DFT results

* CeThO4 (space group R-3m), (10-17) surface: r²SCAN specific surface energy 1.0 J m-2
* Cu2InBS4 (space group I-4), (110) surface: r²SCAN specific surface energy 0.9 J m-2